{"formula": "ordered As₂Se₀.₅S₂.₅", "case": "sheet", "xc": "revTPSS", "remark": "doubtful: it includes the strain energy of another functional's geometry", "energy of mixing from As2Se3 and As2S3 as such sheets [meV/atom]": -4.293}